Computed values

At the HSE level, C adatom on a freestanding h-BN monolayer (remark: the conduction band edge is a weakly bound state; a charge is only barely stable; such values missed their lab check) shows a (-1/-2) charge transition level below the CBM of 0.04 eV.
According to CCSD(T)//PBE0-D3(BJ), the gas-phase reaction GaH2(NH2) → GaH + NH3 (remark: not checked against measurements) has a reaction enthalpy change, ΔH_rxn (298 K) of 109.8 kJ mol⁻¹.
At the LAK on r2SCAN geometries level, the 18 In atoms in amorphous In-Ga-Zn oxide (In:Ga:Zn = 1:1:2) (defect-free, quenched sample 3) (remark: such values missed their lab check, which had only other elements; a learned potential made the glass) shows a mean absolute ¹¹⁵In NQCC (C_Q) over all In nuclei of 203 MHz, a mean indium-115 quadrupolar coupling magnitude C_Q for the 11 atoms with 5 oxygen nearest neighbours of 214 MHz and a mean indium-115 quadrupolar coupling magnitude C_Q for the 6 atoms with 6 oxygen nearest neighbours of 192 MHz.
According to HSE, interstitial Fe in β-Si3N4 (P63/m) (charge +1, spin 3/2, about S6 symmetry, nucleus: Si with 4 N at 1.72 to 1.76 Å, 3.47 Å from the atom with the most spin, mean of 6 alike) has a Voronoi atomic spin population ρ of 0.001 electrons.
At the HSE06 on r2SCAN geometries level, a Ga atom (bonded to 4 O; 3.35 Å from the defect) at interstitial H (charge -1; as a hydroxyl; nearest metals Ga at 2.6 Å, Zn at 2.6 Å, Ga at 2.7 Å, Zn at 2.7 Å and In at 3.0 Å) in amorphous InGaZnO4 (cooled at 270 K/ps) (remark: such values missed their lab check; a learned potential made the glass; it may ionize in a larger cell; metals trap two of the electrons, and in HSE06 such forms are almost never as stable as charge +1; includes a lasting rearrangement of the glass) shows a nuclear quadrupole coupling constant C_Q of ⁷¹Ga of 13.7 MHz.
According to r2SCAN+rVV10, the reaction O-H* + AlCl3 → O-AlCl2* + HCl (first ligand exchange) on hydroxylated α-Al2O3 substrate, (0001) face, bridging OH site density 15.3 nm⁻² (1.37 nm² slab cell) has a change in activation energy on including ZPE, with the adsorbed state as the initial state of -0.14 eV, a zero-point correction to ETS, with the separated reactants as the zero of energy of -0.10 eV, a ZPE correction to the adsorption energy of the unreacted adsorbed state of 0.05 eV and a change in zero-point energy from the separated reactants to the separated products of -0.12 eV.
At the r²SCAN level, an O atom (neighbours Ga at 1.83 Å (which has 4 O), Zn at 1.99 Å (4 O), In at 2.18 Å (6 O)) in amorphous In-Ga-Zn oxide (In:Ga:Zn = 2:2:1) (defect-free, quenched sample 8) (remark: not checked against measurements; a learned potential made the glass) shows an initial-state O 1s core-level shift (CLS) from the mean O binding energy in the defect-free film of -0.63 eV.
At the transition-state theory on ωB97M-V//r2SCAN+rVV10 level, the reaction Si-H* + SiH2Cl2 → Si-Cl* + SiH3Cl on H-covered Si0.5Ge0.5(100)-(2×1) in which both atoms of every dimer carry one H each (surface cell area 1.22 nm², p = 10 Pa) (remark: r2SCAN+rVV10 missed its lab check on sticking probabilities; one random arrangement of the alloy; with estimated vibrations) shows a log k (base 10, k in s⁻¹) for the surface reaction from the adsorbed state at 250 °C of -3.0.
At the HSE06 on r2SCAN+rVV10 geometries level, Y in place of Hf paired with a vacancy of O at the 180° domain wall on (100) in polar orthorhombic (Pca21) Hf0.5Zr0.5O2 (with the tetragonal pattern reversed and the polar layers in register, cations ordered in planes that alternate along c, charge +1, defect at (0, 0, 0) and (-0.25, -0.25, -0.25) of the non-polar parent's cell, 3-fold O site, one defect per 51 Å² of wall) (remark: not checked against measurements; uncorrected for its images' field, which can attract the wall; the defect changes its form as the wall passes) shows an absolute domain-to-domain energy difference of the defect of 0.764 eV.
According to RPBE//r2SCAN+rVV10, the etch step *Nb + *Cl → NbCl(g) (the Nb is an adatom, and takes Cl from the terrace) on Nb(110) with 0.8 Cl per nm² on its terrace (1.23 nm² cell) (remark: not checked against measurements; its electronic state is in doubt; the open-shell product is less sure) has a desorption energy of the product molecule of 4.59 eV.
According to a mean-field microkinetic model on r2SCAN+rVV10//rev-vdW-DF2 (worse than guessing on published processes), thermal ALD of Ru on Ru(0001) from Ru(C6H6)(tmm), then NH3, then H2 (doses: 10 Pa for 2 s then 100 Pa for 10 s then 100 Pa for 10 s, with 5 s purges, tmm: trimethylenemethane) (remark: this model missed its lab check; the model has no sink for the precursor's carbon, so any that stays limits growth; self-limited growth) has a net GPC (Ru, 400 °C) of 2.8 atoms/nm².
At the ωB97M-V//r2SCAN+rVV10 level, the ligand transfer F* + BCl3 → Cl* + BFCl2, which hands Cl to a top Al atom (originally bonded to 6 F; already with 2 Cl in place of as many F) on (01-12) surface of α-AlF3 at its hexacoordinate site (lateral cell area of 1.92 nm²) (remark: r2SCAN+rVV10 missed its lab check on barriers; a higher saddle may lie on the way; the barrier may be largely the molecule's release from another site) shows an activation energy from the adsorbed state of 2.78 eV, a TS energy relative to separated reactants of 1.67 eV and a reverse activation barrier relative to the adsorbed products of 0.15 eV.
According to PBEsol + non-self-consistent spin-orbit coupling on rescaled r2SCAN geometries, a freestanding (110) thin film (t = 1.21 nm) of Rh (metallic rhodium) (Fm-3m, No. 225) (thickness 9 ML, temperature 300 K, current direction [1-10]) (remark: not checked against measurements; functionals differ widely on its moments) has a ballistic Landauer conductance per unit width at μ − EF = -0.2 eV of 24.3 G₀/nm, a ballistic Landauer conductance per unit width at μ − EF = -0.1 eV of 25.3 G₀/nm, a ballistic Landauer conductance per unit width at μ − EF = +0.1 eV of 25.1 G₀/nm and a ballistic Landauer conductance per unit width at μ − EF = +0.2 eV of 26.2 G₀/nm.
At the LAK on r2SCAN geometries level, an O atom (bonded to 4 In; 3.04 Å from the defect) at an O vacancy holding one H (charge -1; as H on metal; the missing O was bonded to 3 In and 1 Ga; nearest metals Ga at 1.3 Å, In at 1.7 Å, In at 2.6 Å, In at 2.6 Å and In at 3.7 Å) in a-InGaO (In:Ga = 3:1) (remark: such values missed their lab check; a learned potential made the glass; metals trap two of the electrons, and in HSE06 such forms are almost never as stable as charge +1) shows a ¹⁷O C_Q of 1.80 MHz.
At the RPBE//rev-vdW-DF2 level, loss of one F atom from adsorbed CH3F to the surface, forming CH3* and F*, on Al-terminated Al3Ta(110) shows an activation barrier relative to the adsorbed reactant of 0.52 eV and an energy of the activated complex relative to the reactant in the gas phase of 0.58 eV.
According to r²SCAN, H_{i}-Pt_{Si} in Si (elemental silicon) (q = 0, point group Cs) has a H–Pt bond length at the defect (64-site supercell, single k-point) of 1.615 angstrom and a net spin magnetic moment of 1 μB.
At the CCSD(T)//ωB97X-D3(BJ) level, the gas-phase ion-pair formation e⁻ + MoCl4I → MoCl4⁺ + I⁻ + e⁻ (remark: not checked against measurements; some of this molecule's thresholds have a large triples correction) shows a thermodynamic threshold energy at 0 K of 6.50 eV.
According to r2SCAN-D4//ωB97X-D3(BJ), MoO2HCl → MoO2Cl + H (gas phase) (remark: not checked against measurements) has a D_0 of 2.97 eV.
At the LDA level, a perovskite cell of 8 SrTiO3 units with 5 of its titanium atoms replaced by tin (one stress-free quasi-random supercell, space group: P1, pseudocubic axes: a ≤ b ≤ c, single domain, temperature: 0 K, strain: fixed) (remark: the same calculation in r2SCAN+rVV10 missed its lab check; the cell is polar, so this may be a frozen ferroelectric's response; omits the quantum motion that keeps real SrTiO3 non-polar) shows a mean static dielectric constant ε0 of 36.3, an εa(0) of 41.1, a zero-frequency dielectric constant for E ∥ b of 41.8 and a static dielectric constant along c of 25.9.
According to HSE06 ΔSCF on r2SCAN geometries, an O atom (neighbours Ga at 1.86 Å (which has 4 O), Zn at 2.04 Å (5 O), In at 2.18 Å (6 O), In at 2.46 Å (6 O)) in amorphous In-Ga-Zn-O (In:Ga:Zn = 2:1:1) (quenched sample no. 7, free of defects) (remark: not checked against measurements; a learned potential made the glass) has an O 1s chemical shift in binding energy, referenced to the average of all O sites in the defect-free film of -0.36 eV.
According to DD-RSH-CAM, Hf on Ge's site in rutile GeO2 (P42/mnm) (remark: a further charge may be stable) has a most positive thermodynamically stable charge state of 2 e and a minimum stable charge state of 0.00 e.
According to rev-vdW-DF2, solid Ti(C5Me5)2(NH2) (molecular solid, P21/c, 4 f.u. per primitive cell) (remark: this method missed its lab check on differences between like compounds; this functional's sublimation energies depend on the pseudopotentials) has a static sublimation energy without vibrational contributions of 118.6 kJ mol⁻¹, an enthalpy of sublimation at 298 K, estimated as the static sublimation energy minus 2RT of 113.6 kJ mol⁻¹, an energy cost of breaking up the lattice into free molecules without geometry relaxation of 122.5 kJ mol⁻¹ and a molecular relaxation energy (gas-phase minimum minus isolated molecule at its crystal geometry) of -3.9 kJ mol⁻¹.
At the rev-vdW-DF2 level, the reaction Ir(MeCp)(chd)* + O* → Ir(cyclo[CH2CHCHCHCHCH])(MeCp)* + OH* on Ir(111) (chd: 1,3-cyclohexadiene) shows a breaking C-H bond distance at the TS of 1.43 angstrom, a dTS(H-O), forming bond of 1.17 angstrom, an absolute value of the transition-state imaginary frequency, frozen slab of 1128 cm^-1, a q_ads(TS), net Bader charge of -0.09 e and a ZPE correction to Ea,fwd of -0.11 eV.
At the ωB97M-V//ωB97X-D3(BJ) level, the gas-phase dissociative ionization e⁻ + pyrazole → C3H3N2 (SMILES C1=C[N]N=C1) + H⁺ + 2 e⁻ shows a thermodynamic threshold energy at 0 K of 18.10 eV.